Simulation summary

- pyrrolidine adsorbed on bare Cu(111), coverage 1.14 × 10¹⁴ cm⁻², molecular state: r2SCAN+rVV10 shortest N-Cu bond length between adsorbate and surface 2.12 Å, largest C-N bond length change upon adsorption 0.020 Å, largest change in C-C bond length on adsorption -0.018 Å